## L12 Pd3Ti, +2% (001) biaxial strain, out-of-plane dimension fixed
HSE06 results
remark: without LO-TO splitting
maximum zone-center phonon frequency (no LO-TO splitting): 203 cm^-1

## Pt4AlGa3Ge4 (P-43m)
CHGNet 0.3.0 (machine-learned potential) results
remark: without LO-TO splitting
maximum zone-center phonon frequency (no LO-TO splitting): 167 cm^-1

## CdRh2Zn3 (Cmmm)
r²SCAN results
remark: without LO-TO splitting
maximum zone-center phonon frequency (no LO-TO splitting): 218 cm^-1

## LiPSr (P-6m2), (11-20)-plane biaxial strain: +2.4%
PBEsol results
remark: without LO-TO splitting
maximum zone-center phonon frequency (no LO-TO splitting): 427 cm^-1

## GeK2MgSe4 (I-42m), (110)-plane biaxial strain: +1.2%
PBEsol results
remark: without LO-TO splitting
maximum zone-center phonon frequency (no LO-TO splitting): 299 cm^-1

## CaMgS3Sr (C2/c)
PBEsol results
remark: without LO-TO splitting
maximum zone-center phonon frequency (no LO-TO splitting): 292 cm^-1

## gamma′-AlNi3 (Pm-3m)
HSE06 results
remark: without LO-TO splitting
maximum zone-center phonon frequency (no LO-TO splitting): 334 cm^-1

## C2Ti2W (R3m)
HSE06 results
remark: without LO-TO splitting
maximum zone-center phonon frequency (no LO-TO splitting): 716 cm^-1

## CdHgS2 (R3m)
r²SCAN results
remark: without LO-TO splitting
maximum zone-center phonon frequency (no LO-TO splitting): 291 cm^-1

## B2O6SrY (R-3)
PBEsol results
remark: without LO-TO splitting
maximum zone-center phonon frequency (no LO-TO splitting): 1231 cm^-1

## AsCdNa (F-43m)
PBEsol results
remark: doubtful; without LO-TO splitting
maximum zone-center phonon frequency (no LO-TO splitting): 209 cm^-1

## OSiZr3 (Cmcm)
MACE-MPA-0 (machine-learned potential) results
remark: without LO-TO splitting
maximum zone-center phonon frequency (no LO-TO splitting): 382 cm^-1